DFT results

According to DD-PBE0 + transition-state theory with r2SCAN prefactors, low-density amorphous InGaZnO4 (4.75 g/cm³) with an O vacancy (168-atom sample no. 4) (remark: a learned potential made the glass; not checked against measurements; corrected for the glass's own relaxation) has a log10 of the defect's diffusivity in cm²/s (at 100 °C, Fermi level at the conduction band minimum, with trapping at charge 0) of -40.9, a log10 of the defect's diffusivity in cm²/s (at 200 °C, Fermi level at the conduction band minimum, with trapping at charge 0) of -32.4, a log10 of the defect's diffusivity in cm²/s (at 300 °C, Fermi level at the conduction band minimum, with trapping at charge 0) of -26.9 and a log10 of the defect's diffusivity in cm²/s (at 400 °C, Fermi level at the conduction band minimum, with trapping at charge 0) of -23.1.